First-principles data

crystal  space group  case  measured  functional  result
WMo2S6  Cm  -1.5% uniaxial strain along [010]  -  DFT (LDA)  computed smallest direct gap 1.187 eV
HfS2  -  2D sheet, biaxial in-plane strain ε = +1.5%  -  DFT (PBEsol)  mean electron effective mass 0.44 electron masses
Sc3GaAlN5  R3m  -  -  MACE-MPA-0 (machine-learned potential)  shear modulus (Hill average) 122.8 GPa; Young's modulus (Hill average) 308.9 GPa; elastic constant C11 412.9 GPa; elastic constant C12 141.2 GPa; elastic constant C13 89.44 GPa; elastic constant C33 445.4 GPa
BaPbZr2O6  Fm-3m  -  -  MACE-MPA-0+D3(BJ) (machine-learned potential)  formation energy -3.03 eV per atom
GaIn2BP4  Pm  shear strain of +4.5% between the [010] and [001] directions  -  HSE06@PBE  computed smallest direct gap 0.794 eV
WMo2N3  P-3m1  -  -  DFT (PBE)  density of states within about 0.4 eV of the Fermi level 0.459 states/eV per atom
Sc5AlN6  C2/m  -  -  DFT (PBEsol)  volume 10.8 Å³ per atom
ScGa3N4  P-6m2  -  -  GW (G₀W₀@PBE)  computed band gap 1.63 eV
LiMg7  P-6m2  +1% equibiaxial strain in (0001)  -  DFT (PBEsol)  strain normal to the (0001) plane -0.361 %
ilmenite-type ZnSiO3  R-3  -  -  hybrid DFT (HSE06)  computed smallest direct gap 6.098 eV
HfGe3O8  P2/m  -  -  DFT (PBE)  mean distance from the Ge site to its 6 nearest neighbours 1.935 Å
CuF2  Pbca  -1% uniaxial strain parallel to [100]  -  rVV10  computed band gap 0.85 eV
Ba3Sn2TiO9  P4/mmm  -1.6% equibiaxial strain in (100)  -  PET-MAD-S 1.6+D3(BJ) (machine-learned potential)  energy relative to the unstrained cell 7.769 meV/atom; mean in-plane stress, positive in tension -5.948 GPa
KVSe2  R3m  -  -  DFT (PBEsol)  lattice constant a 3.777 Å; lattice constant c 22.23 Å; density 4.500 g/cm³; mean distance to the nearest neighbour 2.720 Å
CdGa2O4  I-4  pressure: 4 GPa  CdGa2O4 (spinel, Fd-3m) at ambient pressure: density 6.62 g/cm³ (X-ray density)  DFT (PBEsol)  lattice constant a 4.934 Å; lattice constant c 7.788 Å; density 5.533 g/cm³; mean distance to the nearest neighbour 1.884 Å; mean distance from the Ga site to its 4 nearest neighbours 1.836 Å
Al4PAs3  Pmm2  -1.6% equibiaxial strain in (001)  -  SevenNet-l3i5 (machine-learned potential)  energy relative to the unstrained cell 3.474 meV/atom; mean in-plane stress, positive in tension -1.535 GPa